According to DFT (r2SCAN), ordered Hf0.5Ti0.5Nb2 in P-1, No. 2 has a Fermi-level DOS projected onto Hf 5d orbitals (per eV per Hf atom) of 1.03, a Fermi-level DOS projected onto Ti 3d orbitals (per eV per Ti atom) of 1.52 and a Fermi-level DOS projected onto Nb 4d orbitals (per eV per Nb atom) of 1.04.
At the DFT (r2SCAN) level, Al2CuMnRh4 in P4/mmm, No. 123 shows a Fermi-level DOS projected onto Mn 3d orbitals (per eV per Mn atom) of 0.40, a Fermi-level DOS projected onto Rh 4d orbitals (per eV per Rh atom) of 0.76, a Fermi-level DOS projected onto Cu 3d orbitals (per eV per Cu atom) of 0.32 and a Fermi-level DOS projected onto Al 3p orbitals (per eV per Al atom) of 0.15.